We ran PBE0-D3(BJ)//ωB97X-D3(BJ) (ωB97X-V for some structures) on the gas-phase ligand-exchange reaction WOCl4 + Zn(C2H5)2 → WO(C2H5)Cl3 + Zn(C2H5)Cl (remark: not checked against measurements) and found that its enthalpic barrier at 298 K from infinitely separated reactants along the singlet reaction path is -23.6 kJ/mol.
We ran ωB97M(2)//PBE0-D3(BJ) on the gas-phase reaction GaH2(NMe2) → GaH + HNMe2 (remark: not checked against measurements) and found that its ΔH‡ (298 K), one step is 254.6 kJ/mol.
We ran CCSD(T)//ωB97X-D3(BJ) on the reaction WO2Cl2(g) + SiH4(g) → WO2(SiH3)Cl(g) + HCl(g) (remark: not checked against measurements; its basis overbinds saddles with such heavy atoms, so the barrier is probably too low) and found that its enthalpic barrier at 298 K from infinitely separated reactants along the singlet reaction path is 167.8 kJ/mol.
We ran ωB97M-V//PBE0-D3(BJ) on the gas-phase reaction ZrCl3(NiPr2) → ZrHCl3 + iPrN=CMe2 (remark: not checked against measurements; the saddle lies below the separated products) and found that its ΔH‡ (298 K), one step is 163.2 kJ/mol, its ΔG‡ (298 K, 1 bar), one step is 164 kJ/mol, its ΔG‡ (500 K, 1 bar), one step is 163 kJ/mol and its ΔG‡ (700 K, 1 bar), one step is 162 kJ/mol.
We ran r2SCAN-D4//PBE0-D3(BJ) on the gas-phase reaction Ag(OMe) → AgH + HCHO (remark: not checked against measurements) and found that its ΔH‡ (298 K), one step is 111.1 kJ/mol.
We ran CCSD(T)//PBE0-D3(BJ) on the gas-phase reaction AlH2(EtCp) → AlH2(CH3) + cyclo[C(CH2)CHCHCHCH] (remark: the same calculation in ωB97M-V missed its lab check on main-group barriers; a bond opens before this saddle, over an unknown barrier) and found that its enthalpy of activation at 298 K for a single step is 204.4 kJ/mol.
When the gas-phase reaction Ta(OMe)5 + SiH4 → TaH(OMe)4 + SiH3(OMe) is calculated with ωB97M(2)//PBE0-D3(BJ) (remark: not checked against measurements; the saddle lies below the separated products), the one-step enthalpic barrier at 298 K, measured from the isolated reactants is 27.1 kJ/mol.
We ran CCSD(T)//PBE0-D3(BJ) on the gas-phase reaction SiH3N(C(CH3)(NCH3))(CH3) → HMe-amd + SiH2 (HMe-amd: N,N'-dimethylacetamidine) (remark: the same calculation in ωB97M-V missed its lab check on main-group barriers; the saddle lies below the separated products) and found that its enthalpy of activation at 298 K for a single step is 146.8 kJ/mol.
We ran ωB97M-V//PBE0-D3(BJ) on the gas-phase reaction BH2(OEt) → BH3 + MeCHO (remark: not checked against measurements; the saddle lies below the separated products) and found that its ΔH‡ (298 K), one step is 201.2 kJ/mol, its ΔG‡ (298 K, 1 bar), one step is 201 kJ/mol, its ΔG‡ (500 K, 1 bar), one step is 200 kJ/mol and its ΔG‡ (700 K, 1 bar), one step is 200 kJ/mol.
We ran r2SCAN-D4//PBE0-D3(BJ) on the gas-phase reaction GaH3 + NH3 → GaH2(NH2) + H2 (remark: not checked against measurements; the barrier from the reactants' complex may be much higher) and found that its one-step enthalpic barrier at 298 K, measured from the isolated reactants is 43.5 kJ/mol.
We ran r2SCAN-D4//PBE0-D3(BJ) on the gas-phase reaction Nb(OMe)5 → NbH(OMe)4 + HCHO (remark: not checked against measurements; the saddle lies below the separated products) and found that its ΔH‡ (298 K), one step is 199.8 kJ/mol.
We ran PBE0-D3(BJ) on the gas-phase reaction Ti(NHtBu)(OMe)3 → Ti(NH2)(OMe)3 + Me2C=CH2 (remark: not checked against measurements) and found that its ΔH‡ (298 K), one step is 279.5 kJ/mol and its single-step entropy of the transition state relative to the reactants at 298 K and 1 bar is 6 J/(mol K).
We ran ωB97M-V//ωB97X-D3(BJ) on the gas-phase reaction Mo(CO)5 + SiH3OH → MoH(OSiH3)(CO)5 (second reactant: a molecular model of a lone silanol, in its smallest model; surface modeled: silica) (remark: not checked against measurements) and found that its enthalpic barrier at 298 K from infinitely separated reactants along the singlet reaction path is 79.0 kJ/mol.
When the gas-phase reaction SiMe2Cl2 + HF → SiMe2FCl + HCl is calculated with r2SCAN-D4//PBE0-D3(BJ) (remark: not checked against measurements; the barrier from the reactants' complex may be much higher), the one-step enthalpic barrier at 298 K, measured from the isolated reactants is 98.4 kJ/mol.
We ran r2SCAN+rVV10//PBE0-D3(BJ) on the gas-phase reaction Al(CH3CH(CH3)O)I2 → Al(CH3)I2 + CH3CHO (remark: the same calculation in ωB97M-V missed its lab check on main-group barriers; the saddle lies below the separated products) and found that its enthalpy of activation at 298 K for a single step is 128.2 kJ/mol.
We ran ωB97M-V//PBE0-D3(BJ) on the gas-phase reaction BiH2(NiPr2) → BiH2(NHiPr) + propene (remark: not checked against measurements) and found that its ΔH‡ (298 K), one step is 253.7 kJ/mol, its ΔG‡ (298 K, 1 bar), one step is 251 kJ/mol, its ΔG‡ (500 K, 1 bar), one step is 249 kJ/mol and its ΔG‡ (700 K, 1 bar), one step is 247 kJ/mol.
We ran CCSD(T)//PBE0-D3(BJ) on the gas-phase reaction AsH2(tBu) + NH3 → AsH2(NH2) + isobutane (remark: not checked against measurements; the barrier from the reactants' complex may be much higher) and found that its one-step enthalpic barrier at 298 K, measured from the isolated reactants is 273.9 kJ/mol.
When the gas-phase reaction InH2(NHMe) → InH + MeNH2 is calculated with CCSD(T)//PBE0-D3(BJ) (remark: not checked against measurements), the ΔH‡ (298 K), one step is 192.7 kJ/mol.
We ran ωB97M-V//ωB97X-D3(BJ) on the gas-phase reaction WCl5 + cyclo[OSiH2OSiH2] → W(OSiH2OSiH2Cl)Cl4 (second reactant: a molecular model of a siloxane ring of two Si; surface modeled: silica) (remark: not checked against measurements; strong spin-orbit coupling is left out) and found that its enthalpy of the doublet transition state relative to the separated reactants at 298 K is -58.2 kJ/mol.
When the gas-phase reaction IrF5 + SiH4 → IrHF4 + SiH3F is calculated with r2SCAN-D4//PBE0-D3(BJ) (remark: not checked against measurements; the reactants first form a complex; oxidative addition wasn't searched), the one-step enthalpic barrier at 298 K, measured from the isolated reactants is -108.8 kJ/mol.
When the gas-phase reaction Ru(C2H5)Cp(CO)2 + Si(OH)(OSiH3)3 → RuCp(OH)(CO)2 + Si(OSiH3)3(CH2CH3) (second reactant: a molecular model of a lone silanol; surface modeled: silica) is calculated with PBE0-D3(BJ)//ωB97X-D3(BJ) (remark: not checked against measurements), the enthalpic barrier at 298 K from infinitely separated reactants along the singlet reaction path is 224.6 kJ/mol.
When the gas-phase reaction Si(iPr)(OMe)3 → SiH(OMe)3 + propene is calculated with PBE0-D3(BJ) (remark: not checked against measurements), the ΔH‡ (298 K), one step is 334.5 kJ/mol and the single-step entropy of the transition state relative to the reactants at 298 K and 1 bar is -22 J/(mol K).
We ran PW6B95-D3(BJ)//ωB97X-D3(BJ) on the gas-phase reaction MoOCl4 + SiH(OSiH3)3 → MoH(OSi(OSiH3)3)Cl4 (second reactant: a molecular model of a hydride; surface modeled: silica) (remark: not checked against measurements) and found that its enthalpic barrier at 298 K from infinitely separated reactants along the singlet reaction path is 77.2 kJ/mol.
When the gas-phase reaction Ru(dmpd)2 + H2 → Ru(dmpd)H + Hdmpd (dmpd: 2,4-dimethylpentadienyl) is calculated with ωB97M-V//PBE0-D3(BJ) (remark: not checked against measurements; the saddle lies below the separated products; oxidative addition wasn't searched), the one-step enthalpic barrier at 298 K, measured from the isolated reactants is 106.4 kJ/mol, the apparent Gibbs free energy barrier of the single step at 298 K and 1 bar, relative to infinitely separated reactants is 138 kJ/mol, the apparent Gibbs free energy barrier of the single step at 500 K and 1 bar, relative to infinitely separated reactants is 161 kJ/mol and the apparent Gibbs free energy barrier of the single step at 700 K and 1 bar, relative to infinitely separated reactants is 184 kJ/mol.